DFT (r2SCAN) run on Zr3S2Se4, neutral Zr vacancy (V_Zr) (next to 4 S and 2 Se) in a sheet, 27-atom cell finished: vertical height h between the lowest and highest atoms = 3.643 angstrom, average nearest-neighbor outward relaxation at the defect site = 0.365 angstrom, largest displacement of a host atom = 1.665 angstrom
DFT (r2SCAN) run on CuC3NH4I, neutral N-on-C antisite (N_C) (next to 1 H) in a sheet, 40-atom cell finished: vertical height h between the lowest and highest atoms = 5.410 angstrom, largest displacement of a host atom = 0.193 angstrom
DFT (r2SCAN) run on TiZr2Te6, neutral Ti-on-Zr antisite (Ti_Zr) in a sheet, 27-atom cell finished: vertical height h between the lowest and highest atoms = 3.586 angstrom, average nearest-neighbor outward relaxation at the defect site = -0.097 angstrom, largest displacement of a host atom = 0.099 angstrom
DFT (r2SCAN) run on Cu2Sb2Se5, neutral Sb vacancy (V_Sb) in a sheet, 36-atom cell finished: vertical height h between the lowest and highest atoms = 6.456 angstrom, average nearest-neighbor outward relaxation at the defect site = -0.780 angstrom, largest displacement of a host atom = 2.717 angstrom
DFT (r2SCAN) run on SnPdSe4, neutral Se vacancy (V_Se) (next to 2 Pd and 1 Sn) in a sheet, 36-atom cell finished: vertical height h between the lowest and highest atoms = 3.058 angstrom, average nearest-neighbor outward relaxation at the defect site = 0.129 angstrom, largest displacement of a host atom = 0.270 angstrom
DFT (r2SCAN) run on silicon phosphide, neutral P-on-Si antisite (P_Si) in a sheet, 64-atom cell finished: vertical height h between the lowest and highest atoms = 4.318 angstrom, average nearest-neighbor outward relaxation at the defect site = -0.017 angstrom, largest displacement of a host atom = 0.042 angstrom
DFT (r2SCAN) run on Al2Mg2S2Se3, neutral Se vacancy (V_Se) (6-fold site) in a sheet, 36-atom cell finished: vertical height h between the lowest and highest atoms = 12.23 angstrom, average nearest-neighbor outward relaxation at the defect site = -0.054 angstrom, largest displacement of a host atom = 0.058 angstrom
DFT (PBEsol) run on RuAg2Br6, neutral Ru vacancy (V_Ru) in a sheet, 36-atom cell finished: vertical height h between the lowest and highest atoms = 3.339 angstrom, average nearest-neighbor outward relaxation at the defect site = 0.282 angstrom, largest displacement of a host atom = 0.354 angstrom
DFT (PBEsol) run on Ge4SSe3, Te incorporated on the Se sublattice (Te_Se) (site 1 of 2) in a sheet, 8.33% Te finished: vertical height h between the lowest and highest atoms = 2.932 angstrom, average of the 5 shortest interatomic distances from the doping site = 2.881 angstrom, change in the in-plane area per atom = 0.913 %
DFT (PBEsol) run on ZrBrCl, neutral Zr vacancy (V_Zr) in a sheet, 36-atom cell finished: vertical height h between the lowest and highest atoms = 3.762 angstrom, average nearest-neighbor outward relaxation at the defect site = -0.011 angstrom, largest displacement of a host atom = 0.377 angstrom
DFT (r2SCAN) run on Sn3S4Se2, neutral S-on-Se antisite (S_Se) in a sheet, 36-atom cell finished: vertical height h between the lowest and highest atoms = 3.082 angstrom, average nearest-neighbor outward relaxation at the defect site = -0.004 angstrom, largest displacement of a host atom = 0.032 angstrom
DFT (r2SCAN) run on Nb2RhS6, neutral S vacancy (site 1 of 3) in a sheet, 45-atom cell finished: vertical height h between the lowest and highest atoms = 3.776 angstrom, average nearest-neighbor outward relaxation at the defect site = 0.140 angstrom, largest displacement of a host atom = 0.304 angstrom
DFT (PBEsol) run on PbGe2Br6, neutral Br vacancy (next to 3 Ge) in a sheet, 27-atom cell finished: vertical height h between the lowest and highest atoms = 3.509 angstrom, average nearest-neighbor outward relaxation at the defect site = -0.165 angstrom, largest displacement of a host atom = 0.405 angstrom
HSE06+D3 run on PH4Br (P4/nmm), sheet, 2 layers finished: vertical height h between the lowest and highest atoms = 8.540 angstrom, average spacing between neighboring layers = 4.271 angstrom
DFT (r2SCAN) run on GeSbTe3, As incorporated on the Ge sublattice (As_Ge) in a sheet, 25% As finished: vertical height h between the lowest and highest atoms = 7.279 angstrom, average of the 3 shortest interatomic distances from the doping site = 2.756 angstrom, change in the in-plane area per atom = 0.508 %
DFT (PBEsol) run on MgRb2HF3, thin film exposing the (100) face, about 10 Å thick ({100} on the underlying tetragonal axes), with Tl for the outermost Rb finished: vertical height h between the lowest and highest atoms = 8.119 angstrom, substituent–host nearest-neighbor distance in the film = 2.821 angstrom
hybrid DFT (HSE06) run on silver tetrachloroaurate, neutral Cl vacancy (V_Cl) (1-fold site) in a sheet, 36-atom cell finished: vertical height h between the lowest and highest atoms = 2.984 angstrom, average nearest-neighbor outward relaxation at the defect site = 0.139 angstrom, largest displacement of a host atom = 0.637 angstrom
DFT (PBEsol) run on titanium dibromide, vanadium incorporated on the Ti sublattice in a sheet, 12.5% V finished: vertical height h between the lowest and highest atoms = 3.763 angstrom, average of the 8 shortest interatomic distances from the doping site = 2.624 angstrom, change in the in-plane area per atom = -0.160 %